crystal; space group; functional; remark; energy of formation [eV per atom]
Au2 Ge1 Te3; Cmc21; rVV10; doubtful: the cells may differ in a second way, such as a distortion that only some of them made, so their differences needn't come from the stated change; 0.04
ordered CsIn0.5Ga0.5H2; Amm2; PET-OMAD-S+D3(BJ) (machine-learned potential); -; -0.24
Cd1 Hf3 N4; Pm-3m; r²SCAN; -; -1.35
Au1 O6 Sc3; P-1; GGA-PBEsol; -; -2.75
Al2 N5 P1 Si2 Sr2; P1; MACE-MPA-0+D3(BJ) (machine-learned potential); -; -1.17
SrMgSF2; P4mm; GGA-PBEsol; -; -2.94
H6 Sn1 Sr1; Fm-3m; HSE; -; 0.07
ordered CuIn0.5Ga0.5O2; C2/m; GGA-PBEsol; -; -1.27